Computed values

compound  case  method  remark  result
H-terminated Si(111) (one H per surface Si atom)  etch step (*Si)SiHCl2 → *SiH + SiCl2(g) (SiCl2 leaving), 1.15 nm² surface cell  HSE06-D3(BJ)//r²SCAN+rVV10  r2SCAN+rVV10 missed its lab check on barriers  kinetic barrier 2.01 eV; energy barrier for the back reaction from the adsorbed product complex 0.42 eV; overall activation barrier including desorption (largest uphill energy difference from any state to a later one) 2.15 eV
bare Ge(001)-2×1 surface  reaction BH3(g) → BH2* + H* (dissociative adsorption) at the two atoms of one dimer (bare Ge and bare Ge), 2.56 nm² surface cell  RPBE//r²SCAN+rVV10  r2SCAN+rVV10 missed its lab check on barriers  Ea (relative to the adsorbed state) 0.18 eV; apparent activation energy (TS relative to the separated reactants) -0.69 eV